With DFT-r2SCAN, we obtain for the (31-42) surface of Sr7Hf(BO3)6 (R-3) (ending in 2 O over O and BO, from the bulk band edges) a valence band maximum below the vacuum level of 5.83 eV.
With r²SCAN+rVV10, we obtain for MgHg2Cd2Te5(1110) surface (#119) (outermost layer MgHg2Cd2Te5, subsurface MgHg2Cd2Te5, from the bulk band edges) a valence band maximum below the vacuum level of 5.34 eV.